Simulation summary

bare Ir(111), C atom (bonded to 3 H and C; one of 4 alike) of intact adsorbed Zr(NEtMe)4, coverage 0.63 per nm² by RPBE ΔSCF on r2SCAN+rVV10 geometries (remark: not checked against measurements; a charge-transfer final state, so the main line may lie higher) -> core-level C 1s binding-energy shift (relative to C bonded to 3 H and C in gaseous Zr(NEtMe)4, after adding the adsorbate-free surface's work function) -0.04 eV
Si at the Σ9 (111)/($\bar{1}$$\bar{1}$5) asymmetric [1$\bar{1}$0] tilt boundary of an fcc Cu bicrystal, one solute atom per 1.00 nm² by RPBE (remark: only its sign in r2SCAN was checked against measurements) -> Rice-Wang strengthening energy per solute atom (positive = strengthening, negative = embrittling), solute left at its as-cleaved site 0.02 eV
4H-SiC(0001):OH, with a 1:1 ratio of OH to top-layer Si atoms, ordered monolayer of the aminosilane C12H29NSi (O-H* + R-SiMe2(NMe2) → O-SiMe2R* + HNMe2, R = octyl), 2.04 molecules per nm², 1 per cell by BEEF-vdW on rev-vdW-DF2 geometries (remark: not checked against measurements; on the hexagonally stacked one of this polytype's two terraces) -> reaction energy per molecule relative to the uncoated surface and gas-phase molecules (negative = favorable) -0.60 eV
fluorinated rutile SnO2(110), with 9.3 F per nm², ligand transfer F* + AlCl2(CH3) → Cl* + AlFCl(CH3), which hands Cl to a top Sn atom (originally bonded to 5 O and 1 F), 1.29 nm² cell by rev-vdW-DF2//r2SCAN+rVV10 (remark: not checked against measurements; sensitive to the slab's thickness) -> E$_{ads}$ before reaction (negative = bound) -1.16 eV, reaction energy before product desorption, relative to the separated reactants -1.54 eV, ΔE (separated reactants → separated products, most stable surface structure found) -0.51 eV
alpha-cristobalite SiO$_{2}$ (101) surface, single silanol coverage 4.9 /nm², reaction O-Mn(EtCp)* + N2H4 → O-Mn(NHNH2)* + EtCpH (co-reactant's ligand exchange; following O-H* + Mn(EtCp)2 → O-Mn(EtCp)* + EtCpH; the grafted Mn is bonded to one O and one OH of the surface), 1.63 nm² cell by transition-state theory on rev-vdW-DF2//r2SCAN+rVV10 (remark: r2SCAN+rVV10 missed its lab check on barriers; the products lie above the transition state) -> log10 of the reaction rate per free site in s⁻¹ from the gas at 1 Torr and 100 °C 0.4, log10 of the reaction rate per free site in s⁻¹ from the gas at 1 Torr and 200 °C 0.4, log10 of the reaction rate per free site in s⁻¹ from the gas at 1 Torr and 300 °C 0.4, log10 of the reaction rate per free site in s⁻¹ from the gas at 1 Torr and 400 °C 0.5, log k (base 10, s⁻¹) referenced to the adsorbed state, T = 100 °C 2.0, log k (base 10, s⁻¹) referenced to the adsorbed state, T = 200 °C 4.1
gas-phase reaction Al(C$_{2}$H$_{5}$)$_{3}$ + CH$_{3}$CH$_{2}$OH → Al(CH$_{3}$CH$_{2}$O)(C$_{2}$H$_{5}$)$_{2}$ + C$_{2}$H$_{6}$ by transition-state theory with Eckart tunneling on ωB97M-V//ωB97X-D3(BJ) (remark: this method missed its lab check on rates; overstated, as the saddle lies below the reactants) -> log10 of the fraction of collisions leading to reaction at 100 °C (high-pressure limit) -2.7, log10 of the fraction of collisions leading to reaction at 200 °C (high-pressure limit) -3.4, log10 of the fraction of collisions leading to reaction at 300 °C (high-pressure limit) -3.8, log10 of the fraction of collisions leading to reaction at 400 °C (high-pressure limit) -4.1
non-crystalline Ga$_{2}$O$_{3}$, Ga atom (bonded to 4 O; 3.96 Å from the defect) at an O vacancy (charge +2; the missing O was bonded to 3 Ga; nearest metals Ga at 1.7 Å, Ga at 2.1 Å, Ga at 2.8 Å, Ga at 3.1 Å and Ga at 3.6 Å) by LAK on r2SCAN geometries (remark: such values missed their lab check; a learned potential made the glass; includes a lasting rearrangement of the glass) -> ⁷¹Ga QCC (C_Q) 15.6 MHz
pristine wurtzite ZnO(10$\bar{1}$0), reaction Sn(NMe2)4 → Sn(NMe2)3* + NMe2* (dissociative adsorption), 1.34 nm² cell by r2SCAN+rVV10 (remark: crowded by its periodic images; the saddle may be that of another motion) -> ZPE correction to the activation barrier, relative to the adsorbed state -0.09 eV, zero-point energy correction to the transition-state energy relative to the separated reactants -0.05 eV
indium gallium zinc oxide (InGaZnO$_{4}$) (P2/m), W incorporated on the In sublattice next to a Ga vacancy, with its cations ordered, on the In site with 6 O neighbours at a mean 2.19 Å, net spin 1 μB at charge +1 and 0 μB at charge 0, in a metastable form at charge +1 by DD-r2SCAN + one-dimensional multiphonon theory with HSE06 coupling (remark: the same atoms are lower as another defect; other routes probably dominate; such values missed their lab check badly, and real capture can be far faster) -> direct NMP electron capture cross section, 300 K, charge state +1 1.8e-18 cm²
the gas-phase dissociative ionization e⁻ + TePh2 → TePh⁺ + Ph + 2 e⁻ by ωB97M-V//ωB97X-D3(BJ) (remark: not checked against measurements) -> thermodynamic threshold energy at 0 K 10.62 eV
C (Fd-3m), Pt on C's site, net spin 0 μB at charge 0 and 1 μB at charge -1, in a metastable form at charge -1 by HISS (remark: the spin is unsure; this method missed its lab check) -> ε(-/0) − E$_{v}$ 4.37 eV, E$_{c}$ − ε(-/0) 1.65 eV
(0001) surface of β-Si$_{3}$N$_{4}$ terminated by NH$_{2}$ (6.0 nm⁻²) and NH (6.0 nm⁻²), etch step (*N)2(*NH)SiH + HF(g) + H2O(g) → (*N)2SiHF···*NH2 + H2O(g) (HF adding across the Si-N back bond (to *NH), with H2O as the proton's relay), 1.50 nm² cell by transition-state theory on RPBE//r2SCAN+rVV10 (remark: r2SCAN+rVV10 missed its lab check on barriers) -> decadic logarithm of the barrier-crossing rate constant in s⁻¹ from the adsorbed state at 25 °C -7.0, decadic logarithm of the barrier-crossing rate constant in s⁻¹ from the adsorbed state at 250 °C 1.3, decadic logarithm of the barrier-crossing rate constant in s⁻¹ from the adsorbed state at 600 °C 5.6
amorphous HfO$_{2}$ film on amorphous In$_{3}$GaZn$_{2}$O$_{8}$, In atom (bonded to 6 O at 2.16 to 2.36 Å; 1.7 Å from the defect's centre; 1.0 Å into the amorphous In3GaZn2O8 from the interface) at an O vacancy with added 2 H (charge +4; at the interface) in a stack by HSE06 ΔSCF (remark: atoms' shifts narrowly missed their lab check; one small model of the interface; includes a wider rearrangement of the stack; the passivant doesn't stay bonded at the defect) -> In 3d chemical shift from the average binding energy in the bulk-like region of the amorphous In$_{3}$GaZn$_{2}$O$_{8}$ in the absence of the defect 1.37 eV
zinc-blende boron monoarsenide, K interstitial by HSE06 hybrid DFT (remark: this charge state isn't settled) -> nearest-neighbor K-As distance (charge state -1) 2.44 Å
bare monoclinic ZrO2(-111), ligand transfer O* + SiF4 → O-SiF3* + F*, which hands F to a top Zr atom (originally bonded to 6 O), 1.33 nm² cell by transition-state theory on ωB97M-V//r2SCAN+rVV10 (remark: not checked against measurements; a higher saddle may lie on the way; the saddle covers only a later part of the step) -> common logarithm of the elementary-step rate constant in s⁻¹ at 150 °C, referenced to the adsorbed state 11.7, common logarithm of the elementary-step rate constant in s⁻¹ at 250 °C, referenced to the adsorbed state 12.0, common logarithm of the elementary-step rate constant in s⁻¹ at 350 °C, referenced to the adsorbed state 12.2
h-BN (P63/mmc), C on N's site next to a vacancy of B, at the measured lattice, charge -1, spin 1/2, about C1 symmetry, nucleus: B with 2 N at 1.44 to 1.55 Å and 1 C at 1.69 Å, 1.69 Å from the atom with the most spin by r2SCAN on HSE06 geometries (remark: a lower, rearranged state exists) -> ¹¹B nuclear quadrupole coupling eQV_zz/h 3.40 MHz, Voronoi atomic spin population ρ 0.039 electrons
Si (Fd-3m), interstitial Fe at the Frank partial of vacancy type, Burgers vector 1/3⟨111⟩, line along ⟨110⟩, fault plane (111), core structure: 5/7 ring, with every atom fourfold, one defect per 15.4 Å of line by r2SCAN meta-GGA (remark: not checked against measurements) -> charge transition level ε(+1/0) in the bulk, relative to the VBM 0.15 eV
interfacial Ar in the Mo(110)/Al$_{2}$O$_{3}$(0001) coincidence interface (alpha polymorph of Al$_{2}$O$_{3}$, Al-terminated), one solute atom per 0.77 nm², matched at 11:4 surface cells, rotated by 7.1°, Al2O3 strained by 2.4% and -3.9% by r2SCAN meta-GGA (remark: this method missed its lab check; an idealized interface, with no sites tried inside the Al2O3; the cell's two interfaces act on each other across the thin layer; a lower, rearranged form isn't counted) -> Rice-Wang ΔW$_{sep}$ per solute, solute retained on the cleaved Mo surface (< 0 embrittling) -4.40 eV, change in ideal work of separation per area, solute remaining on the Mo surface -0.91 J m⁻²
monoclinic hafnium(IV) oxide, Y incorporated on the Hf sublattice next to an O vacancy, charge -1, on the O site with 3 Hf at 2.04 to 2.14 Å, atom: Hf with 6 O at 2.05 to 2.36 Å, 2.0 Å from the defect by PBEsol ΔSCF on r2SCAN geometries (remark: such values missed their lab check, which had only other elements; the frozen core may make Hf's shifts 10 to 20% too large) -> Hf 4f core-level shift relative to the perfect crystal -0.61 eV
bond-breaking step CH$_{3}$OH* → CH$_{2}$OH* + H* on chlorine-precovered molybdenum (321), 7.2 Cl nm⁻², 1.11 nm² cell by RPBE//rev-vdW-DF2 -> barrier height from the adsorbed reactant to the transition state 1.46 eV, transition-state energy relative to the separately adsorbed products 1.03 eV, transition-state energy referenced to the vapour-phase reactant 1.34 eV, transition-state energy relative to that on the clean surface, both referenced to the gas phase 0.96 eV
Ca/O co-substituted zinc-blende AlN with cation-site Ca and anion-site O fractions of 2.08% and 2.08% respectively, stress-free, one quasi-random Al47CaN47O cell by r2SCAN+rVV10 -> CN_eff(Al) 4.0, d$_{mean}$(Al), bond length 1.891 Å, CN_eff(Ca) 4.0, d$_{mean}$(Ca), bond length 2.189 Å, CN_eff(N) 4.0, d$_{mean}$(N), bond length 1.892 Å
amorphous 2:1:3 indium-gallium-zinc oxide, In atom (bonded to 6 O; 3.99 Å from the defect) at an O vacancy (charge 0; the missing O was bonded to 1 In and 3 Zn; nearest metals In at 1.4 Å, Zn at 1.9 Å, Zn at 2.0 Å, Zn at 2.2 Å and Zn at 3.2 Å) by r2SCAN meta-GGA (remark: not checked against measurements; a learned potential made the glass; with the core hole its sign may differ) -> initial-state In 1s core-level shift (CLS) from the mean In binding energy in the defect-free film -0.30 eV, ΔE$_{B}$(In 1s, initial state) with respect to the same site in the defect-free cell -0.12 eV
gaseous WOCl4(C2H4), name: tetrachloro(ethylene)oxotungsten by binary-encounter-Bethe (BEB) theory on G0W0 levels//ωB97X-D3(BJ) (remark: not checked against measurements) -> total electron-impact ionization cross section at 100 eV 24.1 Å², total electron-impact ionization cross section at 200 eV 19.0 Å², total electron-impact ionization cross section at 500 eV 11.0 Å², total electron-impact ionization cross section at 1000 eV 6.67 Å²
gaseous HfI(NMe2), name: (dimethylamido)iodohafnium by binary-encounter-Bethe (BEB) theory on G0W0 levels//ωB97X-D3(BJ) (remark: not checked against measurements) -> total electron-impact ionization cross section at 50 eV 19.9 Å², total electron-impact ionization cross section at 70 eV 20.0 Å², total electron-impact ionization cross section at 100 eV 18.7 Å², total electron-impact ionization cross section at 200 eV 14.1 Å², total electron-impact ionization cross section at 500 eV 7.97 Å², total electron-impact ionization cross section at 1000 eV 4.76 Å²
pristine TiN (100) facet, surface N atom (bonded to 5 Ti, and to Hf of the adsorbate; 0.2 Å above the adsorbate-free surface's top heavy atom) beside intact adsorbed Hf(NEtMe)4, coverage 0.56 per nm² by r2SCAN ΔSCF on r2SCAN+rVV10 geometries (remark: its lab check passed, but had no case like this) -> binding energy of the N 1s photoemission line (zero at the Fermi level, calibrated using one measured line) 397.29 eV, N 1s relative binding energy (substrate line set to zero) 0.08 eV, ΔBE_initial(N 1s) vs. substrate peak 0.09 eV, final-state (screening) contribution to the N 1s binding energy shift from the substrate line -0.01 eV
Si vacancy near the Si$_{4}$O$_{5}$N$_{2}$/Si(001) interface, 1.0 Å into the Si from interface 1, at a site bonded to 1 O + 3 Si by TASK (remark: one site in one model; shallow levels aren't counted) -> stable charge state at the Si VBM 1 e, stable charge state with the Fermi level at the conduction band minimum of Si 0.00 e
the reaction PtF* + H* → Pt* + HF* on Pt(111) by rev-vdW-DF2 (remark: this method missed its lab check; the saddle is only one stage's, and another may be higher; DFT didn't follow the whole path) -> activation energy relative to the separately adsorbed reactants 0.51 eV
the reaction CH3C(CH3)CH3* → CH3C(CH2)CH3* + H* on Al-terminated NiAl(100) by rev-vdW-DF2 -> d(C–H) at the transition state for the bond being cleaved 1.57 Å, ν‡ (magnitude of the imaginary frequency, fixed slab) 1296 1/cm, net adsorbate charge at the transition state from Bader analysis -1.47 e, ΔE$_{ZPE}$‡ for the forward reaction -0.19 eV
otherwise adsorbate-free GaAs(110) surface, reaction H* + H* → H2(g) (recombinative desorption) at two bonded surface atoms (Al-H and As-H), 1.35 nm² cell by HSE06-D3(BJ)//r2SCAN+rVV10 (remark: not checked against measurements) -> reaction energy including product desorption 0.35 eV, energy of reaction to the adsorbed products (desorption not included) 0.20 eV, desorption energy of the gas-phase product 0.15 eV
RhSi (P213), interstitial C by r2SCAN meta-GGA (remark: not checked against measurements) -> E$_{f}$ − E$_{f}$,min for C sites, Si-rich limit bounded by zero native defect formation energy 0.41 eV
hexagonal lanthanum sesquioxide (P$\bar{3}$m1), Co incorporated on the La sublattice, net spin 4 μB at charge 0 and 3 μB at charge -1 by DD-r2SCAN + one-dimensional multiphonon theory with HSE06 coupling (remark: the host also self-traps holes; from an extrapolated curve; other routes probably dominate; such values missed their lab check badly, and real capture can be far faster) -> hole capture cross-section σ$_{p}$ at 300 K via direct multiphonon emission, defect charge q = -1 before capture 1.2e-18 cm²
ruthenium monosilicide (RuSi) (Pm$\bar{3}$m), La dissolved, rich limits set by the pure elements or spontaneous vacancies, ignoring other compounds by optB86b-vdW on r2SCAN geometries (remark: the same calculation in r2SCAN missed its lab check; this route is in doubt) -> activation energy for Ru-vacancy-mediated diffusion at equilibrium under Ru-rich conditions, referenced to the most stable site 6.11 eV, equilibrium activation energy for diffusion by the Ru vacancy mechanism, relative to its most stable site (Si-rich limit) 4.30 eV